Simulation summary

Task: estimate the MS0 result for BGa3Al3Sb7 (space group R3m) (remark: doubtful: it includes the strain energy of another functional's geometry).
Answer: formation energy per atom -0.04 eV atom⁻¹

Task: estimate the GGA-PBEsol result for UMo6S8 (space group R-3) (+2% biaxial strain in the (10-10) plane).
Answer: average volume per atom 17.5 A^3/atom

Q: What does r²SCAN+rVV10 give for V3MoN2 (space group P3m1)?
A: The average volume per atom is 10.8 A^3/atom.

Task: estimate the GGA-PBEsol result for lanthanum samarium iridium selenide (LaSm<sub>5</sub>IrSe<sub>2</sub>) (space group Amm2).
Answer: average volume per atom 25.8 A^3/atom

Task: estimate the PET-OMat-S (machine-learned potential) result for calcium platinum oxide (CaPt<sub>4</sub>O<sub>8</sub>) (space group R-3m) (remark: without LO-TO splitting).
Answer: top zone-centre optical mode 536 cm⁻¹

Task: estimate the GGA-PBEsol result for scandium yttrium aluminum nitride (Sc<sub>2</sub>YAlN<sub>4</sub>) (space group Cm).
Answer: Hill shear modulus 122.3 GPa, VRH-averaged elastic modulus E 300.3 GPa, Poisson's ratio (Hill) 0.228, polycrystalline longitudinal sound velocity 8.527 km/s and speed of sound (shear waves, polycrystal) 5.063 km/s

Q: What does PET-OMat-S (machine-learned potential) give for Fe2VCSn (space group P4/mmm) (remark: not the ground state)?
A: The formation energy per atom is -0.07 eV atom⁻¹.

Q: What does HSE06+D3(BJ) give for C<sub>10</sub>H<sub>12</sub>Br<sub>2</sub>CuN<sub>4</sub>O<sub>2</sub> (space group P-1)?
A: The magnetization M is 0.03 Bohr magnetons per atom.

Q: What does TM give for Au<sub>3</sub>In<sub>2</sub> intermetallic (space group P-3m1) (+0.8% biaxial strain in the (10-10) plane)?
A: The N(E) within ~0.2 eV of E<sub>F</sub> is 0.277 states/eV per atom.

Q: What does PET-OMat-S (machine-learned potential) give for Co<sub>5</sub>PdAl<sub>6</sub> intermetallic (space group Cmmm)?
A: The average volume per atom is 12.1 A^3/atom.

Task: estimate the r2SCAN meta-GGA result for strontium tungsten nickel arsenide (SrWNiAs<sub>2</sub>) (space group I-4m2).
Answer: average volume per atom 20.2 A^3/atom

Task: estimate the TASK result for argon (space group Im-3m) (at 2 GPa) (remark: doubtful).
Answer: harmonic average of the effective mass of holes over crystal directions 2.454 m_0

Task: estimate the mTASK result for α-N (space group Pa-3) (at 2 GPa) (remark: doubtful: the differences between the cells may be largely numerical noise or rounding).
Answer: effective mass of electrons 1.70 m_0

Q: What does r2SCAN meta-GGA give for K<sub>2</sub>HgSiTe<sub>4</sub> (space group I-42m) (+0.75% uniaxial strain along [001])?
A: The effective mass of electrons is 0.35 m_0.

Q: What does DFT-LDA give for C<sub>6</sub>Al<sub>2</sub>Cl<sub>10</sub>N<sub>2</sub>S<sub>4</sub> (space group P-1) (at 1.5 GPa)?
A: The calculated min. direct gap is 0.856 eV.

Q: What does SCAN+rVV10 give for BaCrF6 (space group Fm-3m)?
A: The N(E) within ~0.2 eV of E<sub>F</sub> is 1.002 states/eV per atom, the spin polarization near E<sub>F</sub> is 100 % and the maximum site-projected spin moment is 1.980 μB.

Task: estimate the rev-vdW-DF2 result for W<sub>2</sub>SSe<sub>2</sub>Te (space group P3m1) (+0.8% biaxial strain in the (0001) plane).
Answer: average volume per atom 21.4 A^3/atom

Task: estimate the rev-vdW-DF2 result for Bi6Se4S2Te3 (space group C2/m).
Answer: calculated min. direct gap 0.678 eV

Task: estimate the mBEEF result for Ge<sub>6</sub>SiC (space group P3m1).
Answer: average volume per atom 19.6 A^3/atom

Task: estimate the DD-RSH-CAM result for Cd<sub>2</sub>Al<sub>2</sub>S<sub>2</sub>Se<sub>3</sub> (space group P-3m1).
Answer: calculated min. direct gap 1.878 eV

Task: estimate the r2SCAN meta-GGA result for Al<sub>3</sub>NiRh intermetallic (space group P3m1).
Answer: N(E) within ~0.2 eV of E<sub>F</sub> 0.380 states/eV per atom, Hill shear modulus 80.30 GPa, VRH-averaged elastic modulus E 204.6 GPa, single-crystal elastic constant C11 244.4 GPa, single-crystal elastic constant C12 102.8 GPa and single-crystal elastic constant C13 90.55 GPa

Task: estimate the PET-MAD-S 1.6 (machine-learned potential) result for beryllium zinc sulfide (Be<sub>2</sub>Zn<sub>5</sub>S<sub>7</sub>) (space group R3m) (+3% biaxial strain in the (0001) plane, other dimensions held).
Answer: elastic strain energy 18.04 meV atom⁻¹ and average in-plane stress (tensile positive) 4.988 GPa

Q: What does r2SCAN meta-GGA give for Fe<sub>5</sub>Ga intermetallic (space group Cmmm)?
A: The unit-cell parameter a is 3.976 angstrom, the lattice constant b is 11.89 angstrom, the cell parameter along the c axis is 3.067 angstrom, the ρ is 7.995 g/cc and the average nearest-neighbor distance ⟨d<sub>NN</sub>⟩ is 2.487 angstrom.

Task: estimate the rVV10 result for vanadium selenide (V<sub>2</sub>Se<sub>3</sub>) (space group C2/m) (+1.6% uniaxial strain along [010]).
Answer: average volume per atom 20.4 A^3/atom

Q: What does MACE-MPA-0 (machine-learned potential) give for Hg<sub>2</sub>Cd<sub>2</sub>STe<sub>3</sub> (space group Pmmm)?
A: The formation energy per atom is -0.18 eV atom⁻¹.

Task: estimate the GGA-PBEsol result for copper germanide (Cu<sub>8</sub>Ge) (space group I4/mmm).
Answer: average volume per atom 11.8 A^3/atom

Task: estimate the DFT-LDA result for anatase-type zirconium(IV) oxide (remark: doubtful: it includes the strain energy of another functional's geometry).
Answer: ΔE (vs. Pca21 phase) 71.63 meV atom⁻¹

Q: What does r²SCAN+rVV10 give for RhTeCl (space group C2/m) (+2.4% shear strain between [001] and [010])?
A: The harmonic average of the effective mass of holes over crystal directions is 1.335 m_0.

Task: estimate the HSE03 result for Al<sub>2</sub>TeO<sub>6</sub> (space group P-31m) (-3% biaxial strain in the (11-20) plane).
Answer: calculated min. direct gap 3.924 eV

Q: What does rev-vdW-DF2 give for S (space group C2/c) (at 2 GPa)?
A: The harmonic average of the effective mass of holes over crystal directions is 1.506 m_0.

Q: What does GGA-PBEsol give for TiNbMo<sub>14</sub> intermetallic (space group Cmmm) (+1.5% uniaxial strain along [001])?
A: The N(E) within ~0.4 eV of E<sub>F</sub> is 0.595 states/eV per atom and the uniaxial stress σ (positive in tension) is 4.171 GPa.

Q: What does HSE12 give for BaHOBr (space group P63mc) (on the lattice of SrHOBr)?
A: The calculated bandgap is 6.73 eV.